formula & symmetry & case & functional & remark & E$_{vac}$ − E$_{F}$ [eV] \\
\hline
tetragonal MgScZr(110) & I4mm & thickness t = 11.3 Å & DFT (PBEsol) & - & 3.53 \\
monoclinic SrPt$_{2}$InSb(010) & P2$_{1}$/m & thickness t = 9.0 Å & DFT (r2SCAN) & - & 3.83 \\
tetragonal WPt$_{2}$Ni(100) & I4/mmm & thickness t = 3.8 Å & DFT (r2SCAN) & - & 5.51 \\
monoclinic ScAu$_{8}$Ag$_{2}$(100) & C2/m & thickness t = 7.1 Å & hybrid DFT (HSE06) & doubtful & 4.26 \\
monoclinic CaAs$_{2}$(010) & P2$_{1}$/m & thickness t = 9.4 Å & SCAN & - & 4.15 \\
cubic PdPS(001) & P2$_{1}$3 & thickness t = 14.5 Å & DFT-LDA & - & 5.44 \\
Co3Ag2Al & C2/m & (100) surface, 16.2 Å film & DFT (r2SCAN) & doubtful: the cells may differ in a second way, such as a distortion that only some of them made, so their differences needn't come from the stated change & 3.92 \\
tetragonal Ir$_{8}$Rh(100) & I4/mmm & thickness t = 4.1 Å & DFT (PBEsol) & - & 4.93 \\
tetragonal Mg$_{4}$Rh$_{5}$Ge(110) & P4/mmm & thickness t = 8.6 Å & vdW-DF3-opt2 & - & 4.59 \\
orthorhombic V$_{3}$W$_{2}$Mo$_{3}$(010) & Immm & thickness t = 4.4 Å & hybrid DFT (HSE06) & - & 4.64 \\
tetragonal MgZrSb(001) & P4/nmm & thickness t = 14.7 Å & SOGGA & - & 3.72 \\
hexagonal Ni$_{2}$AsSe$_{2}$ & P6$_{3}$/mmc & 2D form, 1-layer slab & SCAN+rVV10 & - & 5.31 \\